Calculated properties

When CHCHCCHCH on Rh(100) is calculated with rev-vdW-DF2, the adsorbate net charge from Bader charge analysis is -0.57 e, the ΔΦ upon adsorption (1 adsorbate per 1.16 nm²) is -0.56 eV and the highest harmonic vibrational frequency of the adsorbate is 2987 cm-1.
We ran rev-vdW-DF2 on CH3CH2OH adsorbed on the Ru(0001) surface precovered with 2.9 × 10^14 CH2CHCH2/cm² (1.02 nm² cell) and found that its adsorbate net charge from Bader charge analysis is -0.04 e, its adsorption-induced work function change is -0.29 eV and its highest harmonic vibrational frequency of the adsorbate is 3250 cm-1.
When MoF5 adsorbed on Si-terminated tetragonal MoSi2(112) precovered with 19.4 Mo per nm² (1.24 nm² cell) is calculated with rev-vdW-DF2 (remark: the surface itself rearranges; an adsorbed state may be short-lived; it may split as it lands), the adsorbate net charge from Bader charge analysis is -1.70 e, the adsorption-induced work function change is 0.65 eV and the highest harmonic vibrational frequency of the adsorbate is 597 cm-1.
We ran rev-vdW-DF2 on COOH adsorbed on the Mo(110) surface precovered with 4.5 × 10^14 N(CH3)2/cm² (1.12 nm² cell) (remark: the layer rearranges into a higher form than its reference, and a lower one may exist) and found that its adsorbate net charge from Bader charge analysis is -0.96 e, its adsorption-induced work function change is 0.14 eV and its highest harmonic vibrational frequency of the adsorbate is 3576 cm-1.
We ran rev-vdW-DF2 on HCO on acac-precovered Ir(111) (1.9 acac/nm²) (1.61 nm² cell, acac: acetylacetonate) and found that its adsorbate net charge from Bader charge analysis is -0.31 e, its adsorption-induced work function change is -0.03 eV and its highest harmonic vibrational frequency of the adsorbate is 2880 cm-1.
We ran rev-vdW-DF2 on Al(N(CH3)2)3 adsorbed on Al-terminated RuAl(100) precovered with 22.3 Ru per nm² (1.61 nm² cell) (remark: the program warned about an electronic state; the search may have missed a lower arrangement of the layer) and found that its adsorbate net charge from Bader charge analysis is 0.33 e, its adsorption-induced work function change is -1.24 eV and its highest harmonic vibrational frequency of the adsorbate is 3103 cm-1.